Task: estimate the rVV10 result for substitutional bromine on the selenium site in W3VS7Se (P3m1, No. 156) (substitution level 1/4).
Answer: density of states within about 0.4 eV of the Fermi level 0.207 states/eV per atom, spin polarisation near the Fermi level -23.29 %, net spin moment of the cell 2.617 μB and largest spin moment on one atom 0.593 μB

Q: What does LDA give for substitutional zirconium on the palladium site in PdAl (P213, No. 198) (substitution level 1/16)?
A: The density of states within about 0.4 eV of the Fermi level is 0.279 states/eV per atom.

Task: estimate the SCAN+rVV10 result for Nb9Te16Se2 (Cm, No. 8) (middle dopant–dopant configuration).
Answer: density of states within about 0.4 eV of the Fermi level 0.436 states/eV per atom

Q: What does LDA give for the neutral copper vacancy in Ta3Cu2 (I4/mmm, No. 139) (supercell size: 25 atoms)?
A: The density of states within about 0.4 eV of the Fermi level is 0.607 states/eV per atom.

Q: What does PBEsol give for BaMo3Te3 (P63/m, No. 176)?
A: The density of states within about 0.4 eV of the Fermi level is 0.553 states/eV per atom, the shear modulus (Hill average) is 32.37 GPa, the Young's modulus (Hill average) is 81.56 GPa, the elastic constant C11 is 72.50 GPa, the elastic constant C12 is 35.12 GPa and the elastic constant C13 is 35.26 GPa.

Q: What does revTPSS give for BaYPt2P2 (P-3m1, No. 164)?
A: The density of states within about 0.4 eV of the Fermi level is 0.331 states/eV per atom.

Q: What does GAM give for a neutral Zr-on-Hf antisite (site 1 of 2) in Hf2ZrTaS8 (P2/m) (24-atom cell)?
A: The density of states within about 0.4 eV of the Fermi level is 0.304 states/eV per atom.

Task: estimate the HSE06 result for MgCoNi2N (P2/m, No. 10) (remark: doubtful: the cells may be in different spin or electronic states, so their differences needn't come from the stated change).
Answer: density of states within about 0.4 eV of the Fermi level 0.173 states/eV per atom, spin polarisation near the Fermi level -11.53 % and largest spin moment on one atom 1.800 μB